Within PBEsol, a neutral vanadium interstitial in ordered Zr1.5Ti1.5V2Si3 (Amm2) (32-atom cell, from the pure elements) is found to have a ΔEf of 2.16 eV.
Within rSCAN, a neutral Hf interstitial in Hf4BC3 (Pm-3m) (32-atom cell, from the pure elements) (remark: doubtful: it includes the strain energy of another functional's geometry) is found to have a ΔEf of 8.05 eV.
Within r2SCAN, neutral v_Cu (10-fold site) in CuCaO2 (Cmmm) (32-atom cell, from the pure elements) is found to have a ΔEf of -0.33 eV.
Neutral Zn_Cd (site 1 of 3) in ordered Mg0.25Cd0.375Zn0.375S (Pm) (32-atom cell, from the pure elements) was studied in PET-MAD-S 1.6 (machine-learned potential), where its ΔEf equals -0.33 eV.
Within r2SCAN, a neutral Zr vacancy in a sheet of Hf2ZrS4Se2 (36-atom cell, from the pure elements) is found to have a ΔEf of 8.37 eV.
Within SevenNet-0 (machine-learned potential), a neutral Si vacancy in Sc4SiSe3 (I4/mmm) (32-atom cell, from the pure elements) is found to have a ΔEf of 2.47 eV.
A neutral N vacancy in Zr3NO (R-3) (30-atom cell, from the pure elements) was studied in HSE06 (remark: doubtful: it includes the strain energy of another functional's geometry), where its ΔEf equals 3.43 eV.
Neutral Pt_Al (site 2 of 3) in Al4PdPt3Sr2 (P-4m2) (30-atom cell, from the pure elements) was studied in HSE06 (remark: doubtful: it includes the strain energy of another functional's geometry), where its ΔEf equals 0.66 eV.